Calculated properties

* Ag₃Sn₂Ge₃P₆ in I4̄3m, No. 217: HSE06 + spin-orbit coupling ratio of electrical conductivity to relaxation time at 300 K without doping 0.00078 ×10¹⁸ per Ω m s, ratio of electrical conductivity to relaxation time at 600 K without doping 0.18 ×10¹⁸ per Ω m s, ratio of electrical conductivity to relaxation time at 900 K without doping 1.2 ×10¹⁸ per Ω m s
* stephanite (Ag₅SbS₄): HSE06 + spin-orbit coupling intrinsic a-axis conductivity normalised by the relaxation time τ at 900 K 0.00059 ×10¹⁸ per Ω m s, ratio of b-axis electrical conductivity to relaxation time at 900 K without doping 0.00031 ×10¹⁸ per Ω m s, ratio of c-axis electrical conductivity to relaxation time at 900 K without doping 0.00052 ×10¹⁸ per Ω m s
* Ba₂Sr₂P₂O in I4/mmm, No. 139: r2SCAN + spin-orbit coupling (remark: The undoped crystal's own electrons and holes change the coefficient by 10 μV/K or more up to 10¹⁸ per cm³ at 900 K, and the second set's often at heavier doping and lower temperature too. Those values hang on the gap, and on giving electrons and holes the same relaxation time. r2SCAN usually makes a gap too narrow. HSE06 gives these bands a gap of 1.19 eV) ratio of electrical conductivity to relaxation time at 600 K without doping 0.00081 ×10¹⁸ per Ω m s, ratio of electrical conductivity to relaxation time at 900 K without doping 0.027 ×10¹⁸ per Ω m s
* AuAsSe in Pca2₁, No. 29: HSE06 + spin-orbit coupling ratio of electrical conductivity to relaxation time at 600 K without doping 0.0090 ×10¹⁸ per Ω m s, ratio of electrical conductivity to relaxation time at 900 K without doping 0.16 ×10¹⁸ per Ω m s
* MgZn₂As₂ in P3̄m1, No. 164: r2SCAN + spin-orbit coupling (remark: The undoped crystal's own electrons and holes change the coefficient by 10 μV/K or more up to 10¹⁹ per cm³ at 600 K and up to 10²⁰ at 900 K, and the second set's often at heavier doping and lower temperature too. Those values, of which some even have their sign reversed, hang on the gap, and on giving electrons and holes the same relaxation time. r2SCAN usually makes a gap too narrow. HSE06 gives these bands a gap of 0.58 eV) intrinsic a-axis conductivity normalised by the relaxation time τ at 300 K 0.0012 ×10¹⁸ per Ω m s, intrinsic a-axis conductivity normalised by the relaxation time τ at 600 K 0.17 ×10¹⁸ per Ω m s, intrinsic a-axis conductivity normalised by the relaxation time τ at 900 K 1.2 ×10¹⁸ per Ω m s, ratio of c-axis electrical conductivity to relaxation time at 300 K without doping 0.0012 ×10¹⁸ per Ω m s, ratio of c-axis electrical conductivity to relaxation time at 600 K without doping 0.18 ×10¹⁸ per Ω m s, ratio of c-axis electrical conductivity to relaxation time at 900 K without doping 1.2 ×10¹⁸ per Ω m s
* ErP in Fm3̄m, No. 225: HSE06 ratio of electrical conductivity to relaxation time at 300 K without doping 66 ×10¹⁸ per Ω m s, ratio of electrical conductivity to relaxation time at 600 K without doping 68 ×10¹⁸ per Ω m s, ratio of electrical conductivity to relaxation time at 900 K without doping 71 ×10¹⁸ per Ω m s
* Yb₂CdSb₂ in Cmc2₁, No. 36: r2SCAN + spin-orbit coupling (remark: The undoped crystal's own electrons and holes change the coefficient by 10 μV/K or more up to 10²¹ per cm³ at 300 K, up to 10²¹ at 600 K and up to 10²¹ at 900 K, and the second set's often at heavier doping and lower temperature too. Those values, of which some even have their sign reversed, hang on the overlap, and on giving electrons and holes the same relaxation time. r2SCAN can close a real gap. HSE06 gives these bands no gap; The holes are so heavy that they may hop rather than move in bands, which the calculation assumes) intrinsic a-axis conductivity normalised by the relaxation time τ at 300 K 41 ×10¹⁸ per Ω m s, intrinsic a-axis conductivity normalised by the relaxation time τ at 600 K 80 ×10¹⁸ per Ω m s, intrinsic a-axis conductivity normalised by the relaxation time τ at 900 K 100 ×10¹⁸ per Ω m s, ratio of b-axis electrical conductivity to relaxation time at 300 K without doping 7.0 ×10¹⁸ per Ω m s, ratio of b-axis electrical conductivity to relaxation time at 600 K without doping 9.3 ×10¹⁸ per Ω m s, ratio of b-axis electrical conductivity to relaxation time at 900 K without doping 19 ×10¹⁸ per Ω m s
* black P in Cmce, No. 64: HSE06 + spin-orbit coupling intrinsic a-axis conductivity normalised by the relaxation time τ at 300 K 8.9e-05 ×10¹⁸ per Ω m s, intrinsic a-axis conductivity normalised by the relaxation time τ at 600 K 0.018 ×10¹⁸ per Ω m s, intrinsic a-axis conductivity normalised by the relaxation time τ at 900 K 0.18 ×10¹⁸ per Ω m s, ratio of b-axis electrical conductivity to relaxation time at 300 K without doping 0.00040 ×10¹⁸ per Ω m s, ratio of b-axis electrical conductivity to relaxation time at 600 K without doping 0.061 ×10¹⁸ per Ω m s, ratio of b-axis electrical conductivity to relaxation time at 900 K without doping 0.43 ×10¹⁸ per Ω m s
* CaZnSi in P6₃/mmc, No. 194: r2SCAN + spin-orbit coupling (remark: The undoped crystal's own electrons and holes change the coefficient by 10 μV/K or more up to 10²⁰ per cm³ at 300 K, up to 10²⁰ at 600 K and up to 10²⁰ at 900 K, and the second set's often at heavier doping and lower temperature too. Those values, of which some even have their sign reversed, hang on the overlap, and on giving electrons and holes the same relaxation time. r2SCAN can close a real gap. HSE06 gives these bands no gap) intrinsic a-axis conductivity normalised by the relaxation time τ at 300 K 57 ×10¹⁸ per Ω m s, intrinsic a-axis conductivity normalised by the relaxation time τ at 600 K 64 ×10¹⁸ per Ω m s, intrinsic a-axis conductivity normalised by the relaxation time τ at 900 K 74 ×10¹⁸ per Ω m s, ratio of c-axis electrical conductivity to relaxation time at 300 K without doping 31 ×10¹⁸ per Ω m s, ratio of c-axis electrical conductivity to relaxation time at 600 K without doping 33 ×10¹⁸ per Ω m s, ratio of c-axis electrical conductivity to relaxation time at 900 K without doping 35 ×10¹⁸ per Ω m s
* Ca2PtO4 in Pbam: r2SCAN + spin-orbit coupling (remark: The undoped crystal's own electrons and holes change the coefficient by 10 μV/K or more up to 10¹⁸ per cm³ at 900 K, and the second set's often at heavier doping and lower temperature too. Those values hang on the gap, and on giving electrons and holes the same relaxation time. r2SCAN usually makes a gap too narrow. HSE06 gives these bands a gap of 2.85 eV) ratio of electrical conductivity to relaxation time at 900 K without doping 0.0020 ×10¹⁸ per Ω m s
* AuAsTe in Pca2₁, No. 29: HSE06 + spin-orbit coupling ratio of electrical conductivity to relaxation time at 600 K without doping 0.0083 ×10¹⁸ per Ω m s, ratio of electrical conductivity to relaxation time at 900 K without doping 0.16 ×10¹⁸ per Ω m s
* antiperovskite Sc₃TlC: HSE06 + spin-orbit coupling ratio of electrical conductivity to relaxation time at 300 K without doping 5.6 ×10¹⁸ per Ω m s, ratio of electrical conductivity to relaxation time at 600 K without doping 8.5 ×10¹⁸ per Ω m s, ratio of electrical conductivity to relaxation time at 900 K without doping 13 ×10¹⁸ per Ω m s